r2SCAN meta-GGA predicts that an O atom (bonded to 2 In and 1 Ga at 1.82 to 2.14 Å) in low-density a-InGaZnO4 (ρ = 5.24 g/cm³) (no defects, quench #4) (remark: such values missed their lab check; a learned potential made the glass) has a quadrupole coupling C_Q of ¹⁷O of 4.92 MHz and a field-gradient asymmetry η of 0.75.